Simulation summary

Ca2Au2Zn3 [C2/m] by r2SCAN meta-GGA => bulk modulus K 65 GPa
Mo6NbTa5 [Immm] by r2SCAN meta-GGA => bulk modulus K 239 GPa